Computed values

| compound | system | theory | central Si atomic charge (IAO) [e] | leaving-germanium IAO charge [e] | new-bond Si–O Wiberg index |
|---|---|---|---|---|---|
| second intermediate in the cleavage of the Si–Ge bond of the SiGe cluster model SiH$_{2}$(GeH$_{3}$)-GeH$_{3}$ by OH⁻ in aqueous solution | 4 further explicit waters, etchant at 1 mol/L, associative path; at this point: with the bond broken and a new group on the center | ωB97M-V/SMD//B3LYP-D4 | 0.88 | -0.36 | 0.75 |